Computed values

* SrCuOF [P4/nmm]: HSEsol (remark: doubtful) hole mass (harmonic mean over directions) 2.886 m_e
* Ga3Al5N7P [P3m1]: PET-OMAD-S (machine-learned potential) formation energy -1.00 eV/atom
* BiSe2 [C2/m], +1.5% biaxial strain in the (001) plane, other dimensions held: r2SCAN+D3(BJ) mean distance to the nearest neighbour 2.604 Å, shortest distance from Se to its first shell of neighbours 2.363 Å, longest distance from Se to its first shell of neighbours 2.978 Å
* Pb6SSe2Te3 [C2/m]: r²SCAN density 7.967 g/cm³, mean distance to the nearest neighbour 3.108 Å, lattice constant a 23.21 Å, lattice constant b 4.470 Å, lattice constant c 7.736 Å, β of the conventional cell 109.4 °
* rhombohedral Hg2Zn5S5Se2 [R3m, no. 160], +0.8% biaxial strain in the (0001) plane: GGA-PBEsol volume 22.0 Å³/atom
* MnFeAu4Ga2 [P4/mmm]: MACE-MPA-0 (machine-learned potential) (remark: doubtful: it relaxed to a cell whose proportions differ from the given one's by over 8%) volume 16.4 Å³/atom
* tetragonal Y2Ni4AlGe3 [P-4m2, no. 115], +1.5% uniaxial strain along [100]: r²SCAN density of states within about 0.2 eV of the Fermi level 0.576 states/eV per atom, energy relative to the unstrained cell 1.746 meV/atom, uniaxial stress, positive in tension 2.212 GPa
* orthorhombic W2B3 [Cmcm, no. 63]: r2SCAN+rVV10 density of states within about 0.2 eV of the Fermi level 0.361 states/eV per atom
* orthorhombic CoFe3N4 [Amm2, no. 38]: r²SCAN volume 9.3 Å³/atom
* tetragonal Ca4Ir4Ga2SiGe [I4mm, no. 107]: HSE06 calculated band gap 0.00 eV
* tetragonal La4SbS7 [P-4m2, no. 115]: HISS calculated band gap 0.00 eV
* tetragonal Al5PSb4 [I-4, no. 82]: HSE06 formation energy -0.35 eV/atom
* cubic MnFe7 [Fm-3m, no. 225]: HSE12s calculated band gap 0.00 eV
* NaLiMgZrSe4 [P2/m]: r²SCAN electron effective mass 0.49 m_e
* Be6CdHgSe8 [F-43m], on the lattice of Be6CdHgS8: LDA calculated band gap 2.10 eV
* monoclinic AuPSe2 [Pm, no. 6], on the lattice of AuPS2: r2SCAN+D3(BJ) mean distance to the nearest neighbour 2.211 Å, mean distance from the Se site to its first shell of neighbours 2.232 Å